DFT results

According to DFT (PBEsol), Li<sub>Zn</sub> (4-fold site) in Ba<sub>2</sub>Au<sub>4</sub>AgZn<sub>3</sub> intermetallic (C222, No. 21) (1-in-9 replacement) has a unit-cell parameter a of 6.523 angstrom, a unit-cell edge length b of 6.618 angstrom, a unit cell dimension c of 10.39 angstrom, an average distance from the dopant site to its 4 nearest neighbors of 2.835 angstrom and a volume change per atom of 0.271 %. At the r2SCAN meta-GGA level, Si<sub>Al</sub> in TiRuRhAl intermetallic (F-43m, No. 216) (1-in-8 replacement) shows a N(E) within ~0.4 eV of E<sub>F</sub> of 0.349 states/eV per atom.